Simulation summary

HfZrTiTe3S3 (P1, No. 1) | optB86b-vdW (remark: doubtful: it includes the strain energy of another functional's geometry) | mixing enthalpy with respect to R3 HfZrTiS6 and R3 HfZrTiTe6 14.51 meV atom⁻¹
HfZrTiTe5S (P1, No. 1) | optB86b-vdW (remark: doubtful: it includes the strain energy of another functional's geometry) | mixing enthalpy with respect to R3 HfZrTiS6 and R3 HfZrTiTe6 8.463 meV atom⁻¹